| Compound | Space group | System | Method | Remark | Result |
|---|---|---|---|---|---|
| amorphous In-Zn oxide (In:Zn = 1:3) | - | Zn atom (bonded to 3 O; to 5 O without the defect; 2.44 Å from the defect) at interstitial H (charge -1; as a hydroxyl; nearest metals Zn at 2.3 Å, Zn at 2.4 Å, Zn at 2.5 Å, Zn at 2.7 Å and Zn at 2.9 Å) | r2SCAN | such values missed their lab check; a learned potential made the glass; it may ionize in a larger cell; metals trap two of the electrons, and in HSE06 such forms are almost never as stable as charge +1; includes a lasting rearrangement of the glass | ⁶⁷Zn NQCC (C_Q) 22.3 MHz; electric field gradient asymmetry parameter 0.51 |
| zinc-blende boron phosphide | F-43m | Al_i, in the q = +3 charge state | PBEsol | from a small supercell, whose images affect the defect strongly | isotropic on-site force constant of Al 19.8 eV/Å² |
| ionization of neutral FeCl3(H2O)3 in water yielding the FeCl3(OH)⁻ anion, H⁺ and 2 H2O | - | - | ωB97M-V/SMD//B3LYP-D4 with 12 explicit outer waters | this method missed its lab check; the method's mean absolute error on like measurements is 1.6 log units | pK_a at 25 °C 7.6; ΔG° of reaction at 25 °C 43.4 kJ mol⁻¹ |
| surface reaction CO2_ads → CO_ads + O_ads on single-crystal Mo(321) | - | - | rev-vdW-DF2 | not checked against measurements | reaction energy relative to isolated adsorbed species, without coadsorbate interactions -1.21 eV |
| orthorhombic antipolar ZrO2 (space group No. 61, Pbca) containing gadolinium on 6.25% of its cation sites and charge-balancing oxygen vacancies on 1.56% of its O sites | - | polar-phase (111) in-plane lattice, ε∥ = -1%, this phase in its lowest-energy epitaxial orientation, single quasirandom Zr30Gd2O63 supercell | r2SCAN+rVV10 | - | mean Gd charge state from Bader partitioning, positive for electron loss 2.19 e; mean Zr charge state from Bader partitioning, positive for electron loss 2.68 e; mean O charge state from Bader partitioning, positive for electron loss -1.35 e |
| MgPd5P | P4/mmm | - | r2SCAN | not checked against measurements | AFS (sum of spin-up and spin-down) 16.7 Å⁻²; ⟨vF⟩ 6.60 ×10⁵ m/s; density of states at the Fermi level 0.255 states/(eV atom) |
| strontium- and titanium-codoped wurtzite AlN, with 12.5% and 12.5% of cation sites occupied, respectively | - | zero stress, single Al36Sr6Ti6N48 SQS, monodomain state | r2SCAN+rVV10 | not checked against measurements | elastic modulus C11 290 GPa; elastic modulus C12 133 GPa; elastic modulus C13 107 GPa; elastic modulus C33 280 GPa; elastic modulus C44 85 GPa |
| aminated m-HfO2(001) (3.8 μ-NH2 nm⁻², 3.8 μ-OH nm⁻²) | - | N atom (in C6H18HfN3; bonded to 2 C and Hf; one of 2 alike) of the adsorbed product of the step N-H* + Hf(NMe2)4 → N-Hf(NMe2)3* + HNMe2, adsorption density 0.95 nm⁻² | HSE06 ΔSCF on r2SCAN+rVV10 geometries | its lab check passed, but had no case like this; the surface is metastable, as it has a lower form; the product may have lower forms | binding energy Eb of the nitrogen 1s level with respect to the vacuum level of the surface without adsorbates (calibrated to one measured line) 401.88 eV |
| IGZO (InGaZnO4) | P2/m | Se_O, with an ordered cation distribution, O site with local environment 1 Ga + 3 In, mean neighbour distance 2.15 Å, net spin moment 0 μB when the charge is +6 and 1 μB when it is +5, in a metastable geometry when it is +6 | r2SCAN | it has rearranged away from the named sites; the same atoms are lower as another defect; one charge is never the lowest (negative U); an unsure charge correction; one charge would lose its carrier to a band; this method missed its lab check | (+5/+6) transition level above the valence band -0.30 eV; (+5/+6) transition level below the conduction band 2.09 eV |
| interstitial O in amorphous In-Ga-Zn oxide (In:Ga:Zn = 4:1:1) | - | at a site where it rests at charge 0 as a peroxide ion, with O bonded to In at 2.12 Å, In at 2.29 Å, and O bonded to Ga at 2.07 Å, In at 2.17 Å, In at 2.49 Å | DD-PBE0 | a learned potential made the glass; not checked against measurements, and a related check on crystals missed; a single hole may be bound too weakly; one site in one model; includes a lasting rearrangement of the glass | correlation energy U including structural relaxation -0.57 eV |
| clean Ru(0001) | - | reaction Ru(EtCp)2 → C14H17Ru* + H* (by C-H scission; Ru(EtCp)2 = bis(ethylcyclopentadienyl)ruthenium) at a full inhibitor layer of bis(dimethylamino)dimethylsilane (bound by SiMe2(NMe2)2 → SiC6H17N2* + ½ H2; 1.9 per nm²), less one molecule per cell,, 1.57 nm² slab cell, gas phase at 10 Pa | transition-state theory on optB88-vdW//r2SCAN+rVV10 | not checked against measurements; an unconfirmed saddle; assumes that the H is carried off; with estimated vibrations | log10 of the site-normalized net reaction rate in s⁻¹ at 150 °C, with competing channels neglected 4.2; log10 of the site-normalized net reaction rate in s⁻¹ at 250 °C, with competing channels neglected 4.1; log10 of the site-normalized net reaction rate in s⁻¹ at 350 °C, with competing channels neglected 4.1 |
| AlCl3 adsorbed on Al-terminated Al3Ta(110) | - | - | detailed balance with unit sticking on r2SCAN+rVV10//rev-vdW-DF2 | the same calculation in rev-vdW-DF2 missed its lab check on binding energies | log10 of the rate constant for desorption in s⁻¹ at 200 °C -8.6; log10 of the rate constant for desorption in s⁻¹ at 300 °C -4.3; log10 of the rate constant for desorption in s⁻¹ at 400 °C -1.3 |
| 180° domain wall on the (110) plane in tetragonal KNbO3 | - | at -1% biaxial strain perpendicular to the polar axis | r2SCAN | not checked against measurements; the path didn't fully converge | areal energy barrier for rigid domain-wall motion by one step 95.5 mJ/m² |
| reaction Mo(N(CH3)2)3N* → Mo(N(CH3)2)3* + N* on Mo/N-terminated β-Mo2N(001) | - | - | harmonic transition-state theory on RPBE//rev-vdW-DF2 | no saddle, as the path falls straight to the products | lg(k_fwd/s⁻¹) at 200 °C 2.3; lg(k_fwd/s⁻¹) at 300 °C 4.1; lg(k_fwd/s⁻¹) at 400 °C 5.4; lg(k_rev/s⁻¹) at 300 °C, site-normalised, unit coverages 3.7 |
| gaseous TiCl(OEt) | - | name: chloro(ethoxo)titanium | ωB97X-D3(BJ) | - | zero point energy (ZPE) 1.945 eV |
| gas-phase reaction SbMe2(NiPr2) → SbMe2 + NiPr2 | - | - | a collision-limit estimate on ωB97M(2)//PBE0-D3(BJ) | not checked against measurements | upper bound on log10(k∞/s⁻¹) at 200 °C -4.8; upper bound on log10(k∞/s⁻¹) at 300 °C -0.5; upper bound on log10(k∞/s⁻¹) at 400 °C 2.5 |